Calculated properties

The recoil ejection of O from the surface of fluorinated bixbyite In2O3(111), with 3.4 bridging F per nm² (kick along the outward normal to the O atom, which has 4 O-In bonds to the surface and lies 1.83 Å below the highest atom, 1.78 nm² cell at 0 K, one trajectory after a recoil of 8.18 eV) was studied in r2SCAN molecular dynamics, where its maximum restoring force on the O atom equals 4.33 eV/Å, its oxygen height increase Δh at peak force equals 1.86 Å, its off-normal flight angle at the point of O escape equals 36 °, its E∥ of O as it clears the surface equals 0.30 eV, its kinetic energy Ek of the slab as the oxygen atom comes free of the surface equals 0.85 eV and its largest slab-atom displacement at the moment the ejected O comes clear equals 0.39 Å.
Within r2SCAN+rVV10, the reaction N2H4 → NHNH2* + H* (dissociative adsorption) on clean m-ZrO2(-111) (1.33 nm² supercell) is found to have a saddle-point distance R(H···O) of the bond formed in the reaction of 1.23 Å, a saddle-point distance R(N···Zr) of the bond formed in the reaction of 2.21 Å, a TS bond length of the scissile H-N bond of 1.31 Å and a transition-state ν_imag (lower bound) of 932 cm⁻¹.
Si_In–V_In in CuAu-I ordered In0.5Ga0.5As (atomically ordered alloy, global-minimum geometry for each charge state q) was studied in HSE06 (remark: not checked against measurements), where its (1−/2−) thermodynamic transition level above the valence band edge equals 0.47 eV, its pressure derivative of the (-1/-2) level position above the valence-band maximum equals 7 meV/GPa and its pressure coefficient of the energy separation from the (-1/-2) level up to the CBM equals 97 meV/GPa.
gaseous C2F5CN (name: pentafluoropropionitrile) was studied in G0W0@ωB97X-D3(BJ)//ωB97X-D3(BJ), where its ionisation energy of occupied level 7, counted from the highest, degenerate levels grouped equals 17.5 eV and its ionisation energy of occupied level 8, counted from the highest, degenerate levels grouped equals 18.1 eV.
The point defect Co_i in normal spinel MgAl2O4 was studied in HSE06 (remark: a lower state may be missing; less sure for a partly filled d or f shell; the host's gap may be too narrow; this method missed its lab check), where its (0/1−) thermodynamic transition level above the valence band edge equals 6.72 eV and its (0/1−) thermodynamic transition level below the conduction band edge equals 0.46 eV.
B_Ge–S_Ge in Ge (at the measured lattice, charge 0, spin 1/2, about Cs symmetry, nucleus: Ge with 4 Ge at 2.44 to 2.45 Å, 3.95 Å from the atom with the most spin) was studied in DD-PBE0 on HSE06 geometries (remark: the isotropic part lacks core polarization), where its ⁷³Ge Fermi contact hyperfine interaction equals -19.7 MHz and its anisotropic ⁷³Ge hyperfine coupling constant b (A∥ = a + 2b) equals -1.70 MHz.
Within r²SCAN, a free-standing 1.28 nm thick (100) film of NiSi (Pnma) (20 atomic layers, both faces Si-terminated and cut 0.87 Å above the next Ni layer, with 5.4 F atoms/nm² adsorbed in an ordered layer on the top face, 300 K, current along [010]) (remark: not checked against measurements) is found to have a ballistic Landauer conductance per width of 8.92 G₀/nm, a Sharvin conductance per unit cross section GSh/A of 0.540 ×10¹⁵ S/m², a ratio of ballistic conductance per cross-sectional area to that of the bulk of 0.954, a conductivity ratio σ/σ_bulk assuming equal, constant relaxation times of 0.573 and a G_bal/G_bal,clean along the same crystal direction of 1.05.
A Cl atom (bonded to Si of the surface) of reacted BCl3 (split into BCl2 (on Ge) and Cl (on Si)) on pristine Si0.5Ge0.5(100) with buckled dimers in a p(2×2) arrangement (surface concentration Γ = 0.82 nm⁻²) was studied in PBEsol ΔSCF on r2SCAN+rVV10 geometries (remark: its lab check passed, but had no case like this; one random arrangement of the alloy; other products may be lower), where its EB(Cl 2p3/2) (adsorbate-free surface E_vac = 0, calibrated to one experimental line) equals 203.82 eV.
Within PBEsol + SOC + Landauer transport, the Ru-doped Σ3 (111)[1-10] coherent twin grain boundary of fcc Ir (sitting substitutionally on Ir positions, solute excess counted as 3.12 solute atoms per nm²) (remark: the same calculation in r2SCAN missed its lab check on pure metals' clean boundaries; the solute hardly binds there; the solute's site lies off the boundary plane; may not be converged) is found to have a RA_doped − RA_clean of 0.022 fΩ m², a Sharvin-corrected specific resistance of 0.159 fΩ m², a R̄ of 22.4 % and a Landauer G/A of 1.408 ×10¹⁵ S/m².
the edge-site SiH2-Si bond of a Si10 cluster model of H-terminated Si(100), oxidized in water by a H2O2 + NH3 mixture (1 mol dm⁻³ preassociated etchant, 3 further water molecules treated explicitly, oxidation in more than one elementary step) was studied in ωB97M-V/C-PCM//B3LYP-D4 (remark: this method missed its lab check; the change with temperature is unreliable), where its lg(k/s⁻¹) per bond from Eyring theory at 80 °C and c(preassociated etchant) = 1 mol/L equals -2.0.
Within ωB97X-D3(BJ), the protolysis transition state (PtCl2(CO)2 + CH3C(O)OH → Pt(CH3C(O)O)Cl(CO)2 + HCl, gas phase) (step 2 of the 2-step path with 2S+1 = 1) is found to have a r(H–Cl) for the bond made in the reaction of 1.53 Å and a MBO of the H–Cl bond that forms in the reaction of 0.57.
An O atom (bonded to 2 Ga and 1 Zn; 3.61 Å from the defect) at an O vacancy with one H 2.3 Å away (charge -1; as H on metal; the missing O was bonded to 2 Ga and 1 Zn; the metals nearest to the vacant site are Zn at 1.2 Å, Ga at 1.7 Å, Ga at 2.5 Å, Ga at 3.0 Å and Ga at 3.1 Å) in gallium zinc oxide (amorphous, 2 Ga per 1 Zn) was studied in HSE06 on r2SCAN geometries (remark: such values missed their lab check; a learned potential made the glass; metals trap two of the electrons), where its NQCC C_Q for ¹⁷O equals 5.30 MHz.
Within collision-limit rate theory on PW6B95-D3(BJ)//ωB97X-D3(BJ), the gas-phase protolysis Cu(hfac)(vtms) + N2H4 → Cu(NH2NH)(vtms) + Hhfac (Hhfac: hexafluoroacetylacetone (enol), hfac: hexafluoroacetylacetonate, vtms: vinyltrimethylsilane, SiC5H12) (remark: the same calculation in ωB97M-V missed its lab check on rates; no saddle was found, and the real rate may be far lower) is found to have a log10 of an upper limit on the rate constant (cm³ molecule⁻¹ s⁻¹) at 100 °C in the high-pressure limit of -30.6, a log10 of an upper limit on the rate constant (cm³ molecule⁻¹ s⁻¹) at 200 °C in the high-pressure limit of -25.7, a log10 of an upper limit on the rate constant (cm³ molecule⁻¹ s⁻¹) at 300 °C in the high-pressure limit of -22.6 and a log10 of an upper limit on the rate constant (cm³ molecule⁻¹ s⁻¹) at 400 °C in the high-pressure limit of -20.3.
Within RPBE//r2SCAN+rVV10, the etch step *GaF + *NH + HF(g) + HF(g) → *GaF-F + *NH-H + HF(g) (HF splitting its H-F bond over GaF and NH, with a second HF as the proton's relay) on F/H-terminated GaN(10-10) (one F per surface Ga, one H per surface N) (0.99 nm² surface cell) (remark: not checked against measurements; a better way to the gas may need less; a higher saddle may lie on the way; a lower path may exist; the saddle covers only a later part of the step) is found to have a ΔE_overall (maximum of later-state minus earlier-state energy, incl. desorption) of 2.42 eV.
V_Te–V_Te in ZnTe (ground-state configuration in each charge state) was studied in HSE06 (remark: not checked against measurements), where its ΔE_form at ε_vol = -1.5% (hydrostatic), q = +2, EF at VBM equals 95 meV, its ΔE_form at ε_vol = +1.5% (hydrostatic), q = +2, EF at VBM equals -114 meV, its strain-induced change in formation energy of the defect in charge state +2 with the Fermi level at the valence band maximum, most favourable orientation, (001) biaxial strain of -2% equals 201 meV, its strain-induced change in formation energy of the defect in charge state +2 with the Fermi level at the valence band maximum, most favourable orientation, (001) biaxial strain of +2% equals 15 meV, its ΔE_form (-1% strain, uniaxial stress ∥ [110], q = +2, EF at VBM, most stable orientation) equals 104 meV and its ΔE_form (+1% strain, uniaxial stress ∥ [110], q = +2, EF at VBM, most stable orientation) equals -11 meV.
Within r2SCAN+rVV10, the reaction Si-O + CH3OH → Si-OCH3 + H-O of one molecule with one Si-O bond in a-SiO2 (1 OH per 6 Si, Si36O75H6 supercell) (minimum from a search over such bonds) (remark: this method missed its lab check on reaction energies; the glass is a bond-switching model) is found to have a reaction energy relative to the gas-phase molecule and the pristine glass (negative = exothermic) of -0.73 eV.
interstitially incorporated Hf in amorphous TaC (relaxation started from the biggest holes in the network, averaged over sites) was studied in PBEsol on r2SCAN geometries (remark: not checked against measurements; a learned potential made the glass; the glass settled further at some sites), where its solution energy with bulk hafnium as the reference state equals -2.35 eV.
The 12 Ga atoms in amorphous Ga-Zn oxide (Ga:Zn = 1:5) (defect-free, quenched sample 6) was studied in r²SCAN (remark: not checked against measurements; a learned potential made the glass), where its mean Ga 1s core-level binding-energy shift in the initial-state approximation for the 8 sites bonded to 4 O, with respect to the mean of all Ga sites equals -0.06 eV and its mean Ga 1s core-level binding-energy shift in the initial-state approximation for the 4 sites bonded to 5 O, with respect to the mean of all Ga sites equals 0.12 eV.
An O atom (bonded to 1 In and 3 Zn; 3.64 Å from the defect) at interstitial H (charge -1; as H on metal; nearest metals Zn at 1.7 Å, Ga at 1.9 Å, Zn at 2.4 Å, Ga at 2.5 Å and In at 3.4 Å) in amorphous indium gallium zinc oxide with an atomic ratio of In:Ga:Zn = 1:2:1 was studied in r²SCAN (remark: not checked against measurements; a learned potential made the glass; usually not the lowest form at this charge; without the cell's charged background, about 0.2 eV higher per unit of positive charge; with the core hole its sign may differ), where its O 1s binding energy shift in the initial-state approximation, relative to the O mean in the pristine film equals -0.45 eV and its initial-state O 1s core-level binding energy shift relative to the same atom in the defect-free structure equals -0.08 eV.
A free-standing 0.78 nm thick (10-11) film of NbSi2 (P6222) (20 atomic layers, both faces Si-terminated and cut 0.67 Å above the next Si layer, 300 K, current along [1-210]) was studied in RPBE on rescaled r2SCAN geometries (remark: not checked against measurements; partly reconstructed from the ideal cut), where its ballistic conductance per width G/W at -0.2 eV relative to the Fermi level equals 2.10 G₀/nm, its ballistic conductance per width G/W at -0.1 eV relative to the Fermi level equals 1.49 G₀/nm, its ballistic conductance per width G/W at +0.1 eV relative to the Fermi level equals 1.64 G₀/nm and its ballistic conductance per width G/W at +0.2 eV relative to the Fermi level equals 1.28 G₀/nm.
Within HISS, an S vacancy near the interface of amorphous SiO2 on monolayer MoS2 (1.5 Å into the monolayer MoS2 from interface 1, at a site bonded to 3 Mo) (remark: one site in one model; a broken-symmetry spin state; the same calculation in HSE06 missed its lab check) is found to have an effective U for charge state 0 of 1.24 eV.
Within optB88-vdW//rev-vdW-DF2, Si2Cl6* dissociation to SiCl2SiCl3* + Cl* on the (110) face of Si-terminated Mo3Si carrying 3.0 PF3 per nm² (surface cell area 1.35 nm²) (remark: the same calculation in rev-vdW-DF2 missed its lab check on clean surfaces' barriers; the layer rearranges into a higher form than its reference, and a lower one may exist) is found to have an energy barrier for the surface reaction from the adsorbed initial state of 0.42 eV.
Within r2SCAN ΔSCF on r2SCAN+rVV10 geometries, a Ti atom (bonded to 4 O, and to O of the surface) of intact adsorbed Ti(OEt)4 on hydroxylated α-Al2O3(0001), with 15.3 bridging OH per nm² (coverage 0.73 per nm²) (remark: its lab check passed, but had no case like this; its calibration, in a metal, may not carry over; less sure, as electrons probably drifted into a level that the hole pulls down; less sure for a transition metal in a compound) is found to have an EB(Ti 2p3/2) (adsorbate-free surface E_vac = 0, calibrated to one experimental line) of 462.14 eV.
SiH3-H Si-H oxidation by H2O2 with NH3, aqueous (1 mol dm⁻³ preassociated etchant, 3 further water molecules treated explicitly, oxidation in more than one elementary step) was studied in PBE0-D3(BJ)/SMD//B3LYP-D4 (remark: this method missed its lab check), where its activation free energy at 25 °C (largest rise from the reactants or any earlier minimum) equals 96.1 kJ mol⁻¹ and its lg(k/s⁻¹) per bond from Eyring theory at 25 °C and c(preassociated etchant) = 1 mol/L equals -4.0.
Within ωB97X-D3(BJ), the transition state of the gas-phase protolysis GeCl4 + (CH3)2NNH2 → GeCl3NHN(CH3)2 + HCl (singlet path) is found to have an imaginary frequency magnitude of 135 cm⁻¹ and a Hirshfeld charge of the first reactant fragment of -0.30 e.
Within r²SCAN, an In atom (bonded to 6 O; to 5 O without the defect; 3.03 Å from the defect) at an O vacancy (charge +2; the missing O was bonded to 3 In; nearest metals In at 2.4 Å, In at 2.5 Å, In at 3.0 Å, Zn at 3.1 Å and In at 3.2 Å) in amorphous indium gallium zinc oxide with an atomic ratio of In:Ga:Zn = 3:1:1 (remark: not checked against measurements; a learned potential made the glass; without the cell's charged background, about 0.2 eV higher per unit of positive charge; with the core hole its sign may differ) is found to have an In 1s binding energy shift in the initial-state approximation, relative to the In mean in the pristine film of 0.59 eV and an initial-state In 1s core-level binding energy shift relative to the same atom in the defect-free structure of 0.37 eV.
Ru(CH3)Cp(CO)2 adsorbed on Ru(0001) precovered with 6.3 CH3 per nm² (surface cell area 1.59 nm²) was studied in rev-vdW-DF2 (remark: the layer rearranges into a higher form than its reference, and a lower one may exist; the search may have missed a lower arrangement of the layer), where its q_ads (Bader) equals -1.01 e, its ΔΦ_ads equals 0.00 eV and its top harmonic vibrational frequency of the adsorbed species equals 3168 cm⁻¹.
A surface Ga atom (bonded to 3 As, and to Cl of the adsorbate; 0.4 Å below the adsorbate-free surface's top heavy atom; one of 2 alike) beside intact adsorbed TiCl4 on clean GaAs(110) (surface concentration Γ = 0.74 nm⁻²) was studied in HSE06 ΔSCF on r2SCAN+rVV10 geometries (remark: its lab check passed, but had no case like this), where its EB(Ga 2p3/2) − EB(substrate Ga 2p3/2) equals 0.36 eV.
Within PBEsol ΔSCF on r2SCAN geometries, C on N's site next to Li on Al's site in wurtzite AlN (P63mc) (charge -1, atom: Li with 3 N at 1.94 to 1.95 Å and 1 C at 2.49 Å, part of the defect) (remark: such values missed their lab check, which had only other elements) is found to have a Li 1s XPS chemical shift vs. Li on the Al site (q = -2) of 0.96 eV.
the reaction of GeH(SiH3)(OH)–SiH3 (model compound for SiGe) with HF and the H3O⁺ ion that cleaves the Ge–Si linkage in water (3 extra explicit H2O, [preassociated etchant] = 1 M, direct route, no adduct) was studied in ωB97M-V/C-PCM//B3LYP-D4 (remark: this method missed its lab check), where its Gibbs free energy of the reactant complex relative to the separated reactants at 25 °C equals 18.0 kJ mol⁻¹, its ΔG(TS) vs. isolated reactants at 25 °C (Ge–F formation, Ge–Si scission, 3 H transfers) equals 168.3 kJ mol⁻¹ and its Gibbs free energy of the product complex relative to the separated reactants at 25 °C equals -12.2 kJ mol⁻¹.
Within HSE06 on r2SCAN geometries, N_Si substitutional defect at a 30° Shockley partial with Si core in SiC (F-43m) (Burgers vector 1/6⟨112⟩, line along ⟨110⟩, glide plane (111), core structure: glide set, with its core atoms paired along the line, one defect per 12.3 Å of line) (remark: the same calculation in r2SCAN missed its lab check in Si) is found to have a defect–dislocation interaction energy, attraction counted as positive, Fermi energy 0.77 eV above the valence band edge of 2.89 eV and a defect–dislocation interaction energy, attraction counted as positive, Fermi energy 2.23 eV above the valence band edge of 3.52 eV.
The band of the O-H stretch of hydrogen-bonded OH bonded to Si (one mode per cell) at the reacting site before the step O-Ru(C5H5)* + H2O → O-Ru(OH)* + CpH (earlier: RuCp2 binds at O-H and loses Cp as CpH) on α-cristobalite SiO2(101) with 4.9 single silanols per nm² (1.6 nm² cell) was studied in rev-vdW-DF2 (remark: such values missed their lab check in r2SCAN+rVV10), where its harmonic frequency ω equals 3371 cm⁻¹.